Simulation summary

PBEsol gives Sc₈Zr₂ZnHg in #139 (+1% [110] uniaxial strain) (remark: without LO-TO splitting) a highest zone-center phonon of 223 cm-1.

PET-MAD-S 1.6 (machine-learned potential) predicts that Al3Ni2 in Immm (+1% biaxial strain in the (100) plane) (remark: without LO-TO splitting) has a highest zone-center phonon of 355 cm-1.